Simulation summary

Compound  Symmetry  Case  Theory  Remark  Result
Ca-Pb compound Ca5Pb3  P6_3/mcm, No. 193  -  vdW-DF3-opt2  -  D(E) averaged from about 0.4 eV below to about 0.4 eV above EF 0.699 states/eV per atom
ZnSiO3  R3m  (11-20) surface, 9.4 Å film  rigid-ion Morse (force field)  -  surface energy σ 0.34 J/m^2
Ni-Cu compound Ni5Cu4  I4/mmm, No. 139  (001) face, 7.0 Å slab  PBEsol  -  workfunction 4.90 eV
Nb-Sn compound NbSn  Cmcm, No. 63  (001) face, 4.4 Å slab  optB88-vdW  doubtful: it includes the strain energy of another functional's geometry  surface energy σ 1.51 J/m^2
HfZr5In6  Immm  (001) surface, 13.2 Å film  HSE06  -  workfunction 3.94 eV
nickel trialuminide  Pmmm, No. 47  neutral antisite nickel on the aluminum sublattice (next to 10 Al and 2 Ni), simulation box of 32 atoms  AM05  -  D(E) averaged from about 0.4 eV below to about 0.4 eV above EF 0.394 states/eV per atom
ordered Hf2TiSi0.5Ge1.5  Amm2, No. 38  -  r²SCAN  -  compression modulus 147 GPa
ordered Ga0.25Al0.75As0.75Sb0.25  P3m1, No. 156  (11-20) face, 4.1 Å slab  HISS  -  theoretical lowest direct band-gap energy E_dir 2.817 eV
ordered CuIn0.5Al0.5Te2  I-42m, No. 121  -  PET-OMat-S (machine-learned potential)  -  formation enthalpy -0.31 eV/atom
Ru-Ir compound Ru9Ir5  P3m1, No. 156  -  PBEsol+DMFT  -  largest long-lived d-shell local moment in the paramagnetic state 0.104 Bohr magnetons; largest equal-time local magnetic moment of any d shell 1.585 Bohr magnetons
hafnium silicide (Hf5Si3)  P-31m, No. 162  -  r²SCAN  -  lattice constant a 7.865 Å; c-axis lattice parameter 5.475 Å
SnPt11Al4  Pm  far pair  SOGGA  doubtful: it includes the strain energy of another functional's geometry  E_int of the pair (< 0 for attraction) 0.604 eV